formula  symmetry  system  functional  remark  result
monoclinic-phase ZrO₂(-111) after fluorination, 18.0 F·nm⁻²  -  etch step *ZrF4 + HCl(g) → *ZrF4-Cl + H (on 1 O), where Cl is shared with Zr (HCl splitting its H-Cl bond), site Zr initially bonded to O at 1.97, 1.99, 2.24 Å and F at 2.02, 2.07, 2.16, 2.36 Å, 1.33 nm² cell  r²SCAN+rVV10  the product is barely a minimum; the surface is metastable, as it has a lower form  ΔZPE of reaction, from isolated reactants to product 0.16 eV
a-GaZnO (Ga:Zn = 1:1)  -  O atom (bonded to 2 Ga and 1 Zn; 2.59 Å from the defect) at interstitial H (charge -1; as H on metal; nearest metals Zn at 1.6 Å, Zn at 1.6 Å, Ga at 2.7 Å, Ga at 3.0 Å and Ga at 3.4 Å)  DFT-r2SCAN  such values missed their lab check; a learned potential made the glass; usually not the lowest form at this charge; includes a lasting rearrangement of the glass  ¹⁷O C_Q 5.96 MHz; electric-field-gradient (EFG) asymmetry η 0.26
Be-doped GaAlAs₂ (P-4m2, 6.25% of Al sites substituted, 6.8×10²⁰ cm⁻³)  -  ordered alloy, periodically repeated neutral dopants, lattice constants fixed at the undoped r2SCAN values, no SOC  TASK on r²SCAN geometries  the same calculation in HSE06 missed its lab check  hole optical mass from rigid-band filling of the pure host to the same carrier concentration 0.479 m₀; unscreened Drude plasma frequency of the pure host with equivalent rigid-band hole doping 1.40 eV
La dopant on the Hf site at the 180° (010) domain wall in orthorhombic Pca2_1 HfO₂  -  tetragonal pattern retained, polar layers in registry, -2% biaxial strain perpendicular to the polar axis, charge state -1, defect at fractional (0, 0, 0) of the non-polar parent, 52 Å² of wall area per defect  r²SCAN+rVV10  not checked against measurements; the wall slides freely from some places; uncorrected for its images' field, which can attract the wall  defect–wall interaction energy, with attraction counted as positive 0.361 eV
reaction Mo(PhEt)2* → Mo(cyclo[C(CHCH3)CHCHCHCHCH])(PhEt)* + H* on Mo(321) precovered with 5.4 CO per nm²  -  1.67 nm² cell, PhEt: ethylbenzene  harmonic transition-state theory on RPBE//rev-vdW-DF2  the barrier may be too low, as DFT didn't follow the whole path; may be too fast, as any rise to the separated fragments isn't counted  base-10 logarithm of the reaction probability per incident gas molecule at 300 °C, if not blocked by the layer -6.6
aminated monoclinic HfO2(001), with 3.8 bridging NH2 and 3.8 bridging OH per nm²  -  band of the Hf-N stretch of NH bonded to three Hf (mixed with the antisymmetric Hf-O stretch of O bonded to three Hf; skeletal bend at Hf bonded to N and five O; the lower in wavenumber of 2 such; one mode per cell) at the reacting site after the step N-H* + HfCl4 → N-HfCl3* + HCl, 1.1 nm² cell  r²SCAN+rVV10  the product may have lower forms; less sure, as it couples to atoms that were held  proportion of the band due to the named motion 33 %
polar orthorhombic (Pca21) HfO2 with uncompensated vacancies on 3.12% of the O sites  -  (001) film at -2% biaxial strain, Hf32O62 cell, uniform polarization reversal with oxygen crossing the cation planes, through Pbcm  DFT-r2SCAN  not checked against measurements  ferroelectric switching barrier 148.2 meV per formula unit; E_reversed − E_initial (dopants fixed in place) 0.0 meV per formula unit; ½ΔP on switching, c-axis component 67.2 μC/cm2
reactant complex of the gas-phase ligand exchange Cu(iPr-amd) + SiH2Cl2 → CuH + SiHCl2N(C(CH3)(NCH(CH3)2))(CH(CH3)2)  -  singlet; iPr-amd: N,N'-diisopropylacetamidinate  PBE0-D3(BJ)//ωB97X-D3(BJ)  not checked against measurements  H(298 K) − ΣH(free reactants, 298 K) -94.5 kJ/mol
PtAl₂  #225  cadmium diffusing by the vacancy mechanism, Al-substitutional, in a pair with V_Al, rich limits at Δμ_i = 0 or zero vacancy formation energy, whichever is reached first, without other compounds  DFT-r2SCAN  this method missed its lab check; diffusion in real samples may be far faster  activation energy of diffusion with equilibrium vacancies, Pt-rich 1.85 eV; activation energy of diffusion with equilibrium vacancies, Al-rich 3.30 eV
aqueous oxidation of the Si-Sb bond of SiH2(OH)-SbH2 (a cluster model of antimony-doped silicon) by H2O2 with F⁻  -  3 additional explicit water molecules, 1 M preassociated etchant, stepwise oxidation  ωB97M-V/C-PCM//B3LYP-D4  this method missed its lab check; the change with temperature is unreliable  common logarithm of the transition-state theory (TST) rate per bond per second with 1 molar pre-associated etchant at 80 °C 2.9
zircon-type HfSiO₄  -  point defect Mn_Hf, spin state with total moment 3 μB for defect charge 0 and 4 μB for defect charge -1  DD-r²SCAN  from an extrapolated curve; such barriers missed their lab check, and real ones can be far lower  classical barrier for hole capture at charge state -1 (configuration-coordinate diagram) 0.07 eV
Ag/Ni(111) (single adatom, 1.5% biaxial compression)  -  -  RPBE  -  d_min(adatom–Ni) at the saddle point of the lowest-energy hopping path 2.57 angstrom; adatom z coordinate at the saddle point of the easiest hop, with the clean surface's topmost atom at z = 0 2.19 angstrom; Bader charge at the saddle point for the most favorable hop 0.07 e; magnitude of the adatom's Hirshfeld magnetic moment (spin only) at the easiest hop's transition state 0.00 μB
the reaction NiCp(NO)* → Ni(cyclo[CCHCHCHCH])(NO)* + H* on Si-terminated NiSi2(111) precovered with 5.2 I per nm²  -  1.15 nm² cell  harmonic transition-state theory on r²SCAN+rVV10//rev-vdW-DF2  the same calculation in rev-vdW-DF2 missed its lab check on clean surfaces' barriers; an adsorbed state may be short-lived; may be too fast, as any rise to the separated fragments isn't counted  log10 of the forward rate constant in s⁻¹ at 200 °C 1.0; log10 of the forward rate constant in s⁻¹ at 300 °C 3.3; log10 of the forward rate constant in s⁻¹ at 400 °C 4.9
a-InZnO (In:Zn = 1:1)  -  Zn atom (neighbours O at 1.95, 1.98, 2.00 and 2.07 Å; nearest metal Zn at 2.68 Å; 2.52 Å from the defect) at interstitial H (charge +1; as a hydroxyl; nearest metals Zn at 2.5 Å, Zn at 2.6 Å, Zn at 2.6 Å, In at 2.6 Å and In at 2.8 Å)  HSE06 on r²SCAN geometries  such values missed their lab check; a learned potential made the glass  ⁶⁷Zn quadrupole coupling constant (C_Q) 25.7 MHz; electric-field-gradient (EFG) asymmetry η 0.84
α-quartz SiO₂  -  B_Si-Liᵢ, charge +1, spin 1/2, about C1 symmetry, nucleus: Si with 4 O at 1.60 to 1.63 Å, 3.45 Å from the atom with the most spin  DFT-HSE06  -  ∫(ρ↑ − ρ↓) dV over the atom's Voronoi cell 0.000 electrons; N_p↑ − N_p↓ in the atom's PAW sphere -0.001 electrons; atomic d spin population ρ_d (PAW sphere) 0.001 electrons
bare Ru(0001)  -  band of the in-plane vibration of H bonded to three Ru (the lower in wavenumber of 2 such; one mode per cell) at the reacting site after the step BH3 → BH2* + H*, 1.0 nm² cell  DFT-PBEsol  not checked against measurements; the product may have lower forms  out-of-plane IR intensity per cell 0.0 km/mol